With DFT (r2SCAN), we obtain for Zr2Ir [I4/mcm] a density of 10.19 g/cm³, a cohesive energy of 6.90 eV/atom and a states at Fermi level of 0.973 per eV per atom.

Calculations on NaAl(SO4)2 (sodium aluminium sulfate) [C2] with DFT (r2SCAN) yield a density of 2.07 g/cm³, an energy above competing phases of 81 meV/atom and a cohesive energy of 4.71 eV/atom. In experiments on NaAl(SO4)2 (monoclinic, C2/m), the density is 2.85 g/cm³.

With DFT (r2SCAN), we obtain for La(CN)3 [P63/m] a density of 2.61 g/cm³, an energy above competing phases of 477 meV/atom and a cohesive energy of 6.12 eV/atom.

Calculations on LiMnSbSe4 [I-4] with DFT (r2SCAN) yield a density of 4.41 g/cm³ and a cohesive energy of 3.11 eV/atom.

With r2SCAN+rVV10, we obtain for TlBaSe2 [I-42m] a density of 6.94 g/cm³, an energy above competing phases of 24 meV/atom and a cohesive energy of 3.85 eV/atom.

With r2SCAN+U, we obtain for ZnFe3O6 [P1] a density of 5.42 g/cm³ and an energy above competing phases of 78 meV/atom.

Calculations on La2MnGaO6 [I4/mmm] with DFT (r2SCAN) yield a density of 7.00 g/cm³, a cohesive energy of 6.01 eV/atom and a states at Fermi level of 0.01 per eV per atom.

With DFT (r2SCAN), we obtain for Gd3AsO3 [C2/m] a density of 7.72 g/cm³, an energy above competing phases of 55 meV/atom and a cohesive energy of 6.45 eV/atom.

Calculations on LuOI [Pmmn] with r2SCAN+rVV10 yield a density of 6.95 g/cm³, an energy above competing phases of 58 meV/atom and a cohesive energy of 5.86 eV/atom.

Calculations on Li2Mo3N2S4 [Cm] with r2SCAN+rVV10 yield a density of 4.93 g/cm³ and a cohesive energy of 4.89 eV/atom.

With DFT (r2SCAN), we obtain for Li3Hf3N5 [R3m] a density of 8.49 g/cm³, an energy above competing phases of 71 meV/atom and a cohesive energy of 5.86 eV/atom.

Calculations on NaTl2Sb [P4/mmm] with DFT (r2SCAN) yield a density of 8.11 g/cm³, an energy above competing phases of 76 meV/atom, a cohesive energy of 2.11 eV/atom and a states at Fermi level of 0.65 per eV per atom.

With r2SCAN+rVV10, we obtain for LiFeSe2 [I-42d] a density of 4.05 g/cm³ and a cohesive energy of 3.75 eV/atom.

With r2SCAN+rVV10, we obtain for AgI3 [R-3m] a density of 5.31 g/cm³ and a cohesive energy of 1.98 eV/atom.

With DFT (r2SCAN), we obtain for SrRu2O6 [P-31m] a density of 5.17 g/cm³ and a cohesive energy of 5.16 eV/atom.

With DFT (r2SCAN), we obtain for NaCaScF6 [P-6] a density of 3.70 g/cm³ and a cohesive energy of 5.34 eV/atom.

With DFT (r2SCAN), we obtain for Na2FeHfS4 [I-4] a density of 3.34 g/cm³, an energy above competing phases of 175 meV/atom and a cohesive energy of 4.38 eV/atom.

With r2SCAN+U+rVV10, we obtain for KMnBr3 [I4/mcm] a density of 3.82 g/cm³ and an energy above competing phases of 34 meV/atom. When KMnBr3 (NH4CdCl3 type, Pnma) is measured, the density is 3.85 g/cm³ (powder, 298 K, pycnometry).

With DFT (PBE), we obtain for RbFeCl3 [Amm2] a density of 3.09 g/cm³, an energy above competing phases of 5 meV/atom and a cohesive energy of 3.29 eV/atom.

With r2SCAN+rVV10, we obtain for NeTl2Ca3O4 [P-3m1] a density of 5.90 g/cm³, an energy above competing phases of 10 meV/atom and a cohesive energy of 4.45 eV/atom.

Calculations on BaNiS2 [P4/nmm] with DFT (r2SCAN) yield a density of 4.82 g/cm³, an energy above competing phases of 22 meV/atom, a cohesive energy of 4.58 eV/atom and a states at Fermi level of 0.30 per eV per atom. Measurements on it find a density of 4.93 g/cm³ (tetragonal, single crystal, from cell volume, X-ray).

Calculations on Li2CuO2 (lithium cuprate) [Immm] with DFT (PBE) yield a density of 3.61 g/cm³, an energy above competing phases of 13 meV/atom and a cohesive energy of 3.98 eV/atom. Experimentally, it has a density of 3.68 g/cm³ (single crystal, X-ray diffraction).

With DFT (r2SCAN), we obtain for Eu2O2(CO3) [Cmcm] a density of 6.38 g/cm³ and a cohesive energy of 5.91 eV/atom.

With DFT (r2SCAN), we obtain for Ca2WPN5 [Ima2] a density of 5.65 g/cm³ and a cohesive energy of 5.42 eV/atom.

With DFT (r2SCAN), we obtain for PdF2 (palladium(II) fluoride) [I4_1/amd] a density of 5.34 g/cm³ and a cohesive energy of 3.30 eV/atom. Experimentally, PdF2 (phase not stated) has a cohesive energy of 3.46 eV per atom (heats of formation). Experimentally, PdF2 (tetragonal, P42/mnm) has a density of 5.8 g/cm³.

Calculations on AuTlAs [Cmce] with r2SCAN+rVV10 yield a density of 10.66 g/cm³, an energy above competing phases of 34 meV/atom, a cohesive energy of 3.12 eV/atom and a states at Fermi level of 0.04 per eV per atom.

With DFT (r2SCAN), we obtain for CsSr2H5 [I4/mcm] a density of 3.07 g/cm³, an energy above competing phases of 56 meV/atom and a cohesive energy of 2.50 eV/atom.

With r2SCAN+U, we obtain for CuNi(SeO3)2 [P2_1/c] a density of 5.56 g/cm³.

Calculations on MgCdTe2 [I-42d] with r2SCAN+rVV10 yield a density of 4.79 g/cm³, an energy above competing phases of 3 meV/atom and a cohesive energy of 2.81 eV/atom.

Calculations on AgI (silver(I) iodide) [P4_2/mmc] with DFT (r2SCAN) yield a density of 5.38 g/cm³, an energy above competing phases of 91 meV/atom and a cohesive energy of 2.28 eV/atom. Measurements on AgI (iodyrite, P63mc) find a density of 5.68 g/cm³. Measurements on AgI (phase not stated) find a cohesive energy of 453.23 kJ/mol (298 K).

With DFT (r2SCAN), we obtain for FeCo2RhIr4 [I4/mmm] a density of 16.42 g/cm³, an energy above competing phases of 65 meV/atom, a cohesive energy of 6.01 eV/atom and a states at Fermi level of 0.85 per eV per atom.

With r2SCAN+D4, we obtain for C3H5N3S2 [P1] a density of 1.35 g/cm³ and an energy above competing phases of 316 meV/atom.